Gd2Te4O11 (space group C2/c) by r2SCAN and HSE06 -> ion-clamped dielectric constant 4.19, ε_ion 17.5, refractive index 2.05, Δn 0.266, reflectivity below the band gap 0.118, electronic polarizability 31.1 Å³ per formula unit
CeScS3 (space group Pnma) by HSE06 -> ion-clamped dielectric constant 6.78, refractive index 2.60, Δn 0.074, reflectivity below the band gap 0.198, electronic polarizability 17.7 Å³ per formula unit
GeAs2O7 (space group P-1, #2) by r2SCAN -> ion-clamped dielectric constant 3.09, ε_ion 4.06, refractive index 1.76, Δn 0.049, reflectivity below the band gap 0.075, electronic polarizability 12.7 Å³ per formula unit
barium yttrium copper selenide (BaYCuSe3) (space group Cmcm, #63) by r2SCAN and r2SCAN+rVV10 -> ion-clamped dielectric constant 6.76, ε_ion 7.45, refractive index 2.60, Δn 0.162, reflectivity below the band gap 0.198, electronic polarizability 24.0 Å³ per formula unit